AgCuHgGeS4 (I-4) by PET-OMat-S (machine-learned potential) -> G_VRH 21.52 GPa, modulus of elasticity (Hill average) 57.72 GPa, single-crystal elastic constant C11 79.25 GPa, single-crystal elastic constant C12 53.89 GPa, single-crystal elastic constant C13 50.78 GPa, single-crystal elastic constant C33 75.88 GPa
Ti3TaIr2 (Cmmm) by PET-OMAD-S (machine-learned potential) -> G_VRH 67.35 GPa, modulus of elasticity (Hill average) 181.3 GPa, Poisson's ratio (Hill) 0.346, isotropic aggregate V_P 4.689 km/s, transverse acoustic velocity v_T in polycrystalline form 2.277 km/s, Debye characteristic temperature from elastic data 308.2 K
B3GaP4 (P3m1) by MACE-MPA-0 (machine-learned potential) -> G_VRH 66.48 GPa, modulus of elasticity (Hill average) 169.6 GPa, single-crystal elastic constant C11 194.8 GPa, single-crystal elastic constant C12 71.71 GPa, single-crystal elastic constant C13 78.71 GPa, single-crystal elastic constant C33 314.5 GPa
Pb4SnSe2Te3 (R3m) by GFN1-xTB (tight binding) -> G_VRH 50.60 GPa, modulus of elasticity (Hill average) 129.6 GPa, single-crystal elastic constant C11 167.3 GPa, single-crystal elastic constant C12 40.62 GPa, single-crystal elastic constant C13 87.14 GPa, single-crystal elastic constant C33 122.8 GPa
Ni8N (Fm-3m) by MACE-MPA-0 (machine-learned potential) -> G_VRH 84.39 GPa, modulus of elasticity (Hill average) 224.7 GPa, single-crystal elastic constant C11 301.9 GPa, single-crystal elastic constant C12 181.8 GPa, single-crystal elastic constant C44 106.0 GPa, Poisson's ratio (Hill) 0.331
In2NAs (P-4m2) by PBEsol -> G_VRH 29.95 GPa, modulus of elasticity (Hill average) 80.28 GPa, single-crystal elastic constant C11 135.3 GPa, single-crystal elastic constant C12 59.43 GPa, single-crystal elastic constant C13 70.45 GPa, single-crystal elastic constant C33 92.92 GPa
TaTiN2 (P321) by PET-OMAD-S (machine-learned potential) -> G_VRH 157.3 GPa, modulus of elasticity (Hill average) 395.0 GPa, single-crystal elastic constant C11 445.4 GPa, single-crystal elastic constant C12 199.1 GPa, single-crystal elastic constant C13 136.7 GPa, single-crystal elastic constant C33 588.9 GPa
MgCdHgSe3 (P3m1) by PBEsol -> G_VRH 14.73 GPa, modulus of elasticity (Hill average) 40.25 GPa, single-crystal elastic constant C11 75.98 GPa, single-crystal elastic constant C12 41.25 GPa, single-crystal elastic constant C13 35.09 GPa
AgCuGa2O4 (P-6m2) by PBEsol+U -> G_VRH 51.76 GPa, modulus of elasticity (Hill average) 140.0 GPa, single-crystal elastic constant C11 243.4 GPa, single-crystal elastic constant C12 88.55 GPa, single-crystal elastic constant C13 88.14 GPa
Bi8Pd3Rh (C2/m) by PET-MAD-S 1.6 (machine-learned potential) -> G_VRH 8.47 GPa, modulus of elasticity (Hill average) 23.61 GPa, Γ-point frequency of the computational cell's topmost phonon branch 112.3 cm^-1, Poisson's ratio (Hill) 0.393, isotropic aggregate V_P 2.069 km/s, transverse acoustic velocity v_T in polycrystalline form 0.868 km/s
KTiO3 (C2/m) by PBEsol -> G_VRH 52.14 GPa, modulus of elasticity (Hill average) 135.2 GPa, Poisson's ratio (Hill) 0.296, isotropic aggregate V_P 6.996 km/s, transverse acoustic velocity v_T in polycrystalline form 3.763 km/s
SrCaLa2Pt8 (C2/m) by SevenNet-0 (machine-learned potential) (remark: doubtful: it relaxed to a cell whose proportions differ from the given one's by over 8%) -> G_VRH 19.29 GPa, modulus of elasticity (Hill average) 52.95 GPa, Γ-point frequency of the computational cell's topmost phonon branch 173.0 cm^-1, formation energy referenced to the Immm phases of CaLaPt4 and SrLaPt4 1.039 meV atom⁻¹, Poisson's ratio (Hill) 0.372, isotropic aggregate V_P 2.821 km/s
CaPt2Zn3 (P6/mmm) by PET-MAD-S 1.6 (machine-learned potential) -> G_VRH 48.89 GPa, modulus of elasticity (Hill average) 127.2 GPa, single-crystal elastic constant C11 136.9 GPa, single-crystal elastic constant C12 63.16 GPa, single-crystal elastic constant C13 92.83 GPa, single-crystal elastic constant C33 244.7 GPa
B7N5P2 (I-4m2) by PET-OMat-S+D3(BJ) (machine-learned potential) -> G_VRH 223.2 GPa, modulus of elasticity (Hill average) 526.3 GPa, single-crystal elastic constant C11 511.7 GPa, single-crystal elastic constant C12 73.24 GPa, single-crystal elastic constant C13 186.7 GPa, single-crystal elastic constant C33 573.8 GPa
Ti4InGa (C2/m) by MACE-MPA-0 (machine-learned potential) -> G_VRH 44.77 GPa, modulus of elasticity (Hill average) 119.1 GPa, Poisson's ratio (Hill) 0.331, isotropic aggregate V_P 5.438 km/s, transverse acoustic velocity v_T in polycrystalline form 2.736 km/s, Debye characteristic temperature from elastic data 352.5 K
In3PSb2 (P3m1) by PET-OMat-S (machine-learned potential) -> G_VRH 20.29 GPa, modulus of elasticity (Hill average) 52.30 GPa, single-crystal elastic constant C11 73.05 GPa, single-crystal elastic constant C12 28.88 GPa, single-crystal elastic constant C13 20.70 GPa, single-crystal elastic constant C33 84.67 GPa